r2SCAN meta-GGA predicts that monoclinic NiMo (space group P2$_1$/m) has a calculated band gap of 0.0 eV.
GGA-PBE predicts that cubic Al$_2$PtNi (space group Fm-3m) has a calculated band gap of 0.0 eV.